DFT results

Task: estimate the r2SCAN result for CaMo₃Se₄(100) (space group P-1).
Answer: surface energy 0.49 J/m2

Task: estimate the r2SCAN result for the (20-23) facet of chromium monoarsenide (CrAs) (space group P6₃/mmc).
Answer: work function 4.74 eV